Simulation summary

Crystal & Case & Method & Remark & Calculated doping-induced change in the separation of the host-like conduction and valence band edges [eV] \\
\hline
β-Ga2O3 (C2/m) with S on 1.11% of the O sites (6.3×10²⁰ cm⁻³) & periodic array of neutral dopants, site beside 3 Ga (1 of them tetrahedral), at the undoped r2SCAN lattice, no spin-orbit coupling & LAK on r2SCAN geometries & the same calculation in HSE06 missed its lab check; other states lie between the host-like edges & 0.109 \\
γ-InSe (R3m) with Br on 2% of the Se sites (3.4×10²⁰ cm⁻³) & bulk layered crystal, periodic array of neutral dopants, site beside 3 In (in its layer's upper half, along z), at the undoped r2SCAN+rVV10 lattice, site symmetry 3m, no spin-orbit coupling & r2SCAN on r2SCAN+rVV10 geometries & the same calculation in HSE06 missed its lab check; another form is close in energy, and other methods may prefer it & -0.012 \\
AlP (space group F-43m) doped with 7.6×10²⁰ cm⁻³ Ge occupying 3.12% of the Al sublattice & neutral dopants in a periodic supercell, undoped r2SCAN lattice parameters, without SOC & TASK on r2SCAN geometries & the same calculation in HSE06 missed its lab check; dopant states pin the Fermi level, so the carrier count is an estimate & -0.019 \\
AlSb (F-43m) with Zn on 6.25% of the Al sites (1.1×10²¹ cm⁻³) & periodic array of neutral dopants, at the undoped r2SCAN+rVV10 lattice, no spin-orbit coupling & TASK on r2SCAN geometries & the same calculation in HSE06 missed its lab check & -0.059 \\
InAs (F-43m) with Sc on 1.56% of the In sites (2.8×10²⁰ cm⁻³) & periodic array of neutral dopants, at the undoped r2SCAN+rVV10 lattice, no spin-orbit coupling & r2SCAN & the same calculation in HSE06 missed its lab check & 0.082 \\
InGaZnO4 (space group R3m) with 4% Si substitution on the Zn sublattice (4.9×10²⁰ cm⁻³) & Ga/Zn layer-ordered crystal, periodic neutral dopants on C_s sites, pristine r2SCAN cell, no SOC & LAK on r2SCAN geometries & the same calculation in HSE06 missed its lab check & -0.026 \\
BAs (space group F-43m) doped with Ge to 2.3×10²¹ cm⁻³ (6.25% substitution of As) & neutral dopants in a periodic supercell, undoped r2SCAN lattice parameters, without SOC & r2SCAN & the same calculation in HSE06 missed its lab check & -0.093 \\
In2O3 (Ia-3) with Hf on 1.56% of the In sites (4.8×10²⁰ cm⁻³) & periodic array of neutral dopants, site beside 6 O, at the undoped r2SCAN lattice, site symmetry 2, no spin-orbit coupling & LAK on r2SCAN geometries & the same calculation in HSE06 missed its lab check; another form is close in energy, and other methods may prefer it & 0.039 \\